[mBEEF] chalcopyrite silver aluminum sulfide: calculated bandgap = 2.75 eV [experimental value: band gap = 3.13 eV (chalcopyrite)]
[r2SCAN meta-GGA] MgAgCl3 (R-3), +4.5% biaxial strain in the (0001) plane: strain energy = 16.54 meV per atom, mean in-plane normal stress in the tension-positive convention = 2.346 GPa
[TASK] tetragonal ScBiO2I2 (P4mm, no. 99): electron effective mass = 3.10 mₑ
[r2SCAN meta-GGA] cubic Nb2VMo (Fm-3m, no. 225): electron-phonon coupling constant λ = 0.795, electron mean free path at 300 K = 4.074 nm
[HSE06 hybrid DFT] trigonal VMoP2 (P-3m1, no. 164): lowest zone-center optical phonon frequency (negative if imaginary) = 228.9 cm-1
[rSCAN] orthorhombic HfTaTi2N4 (Cmmm, no. 65) (remark: doubtful: it includes the strain energy of another functional's geometry): heat of formation = -1.77 eV/atom
[WC] hexagonal NbPt2 (P6/mmm, no. 191), at p = 12 GPa: DOS within ~0.2 eV of EF = 1.157 states/eV per atom, mean magnitude of the group velocity on the Fermi surface = 4.348 10⁵ m/s
[r2SCAN meta-GGA] orthorhombic Ga2Al2N3P (Cmm2, no. 35), +0.5% (001) biaxial strain: maximum distance from P to its first-shell neighbors = 2.226 Å, ε⊥ (normal to the (001) plane) = -0.552 %